DFT results

* AgPbBiTe3 (P3m1), (11-20) surface, slab: large: r²SCAN E_ads of OOH (r2SCAN) 3.65 eV
* Pd₅Se₂ (C2/c), (100) face, slab: large: r²SCAN E_ads of OOH (r2SCAN) 6.038 eV
* CuPd₅Se₈ (C2/m), slab: large: r²SCAN (remark: +3.97 eV on another face) E_ads of OOH (r2SCAN) 4.43 eV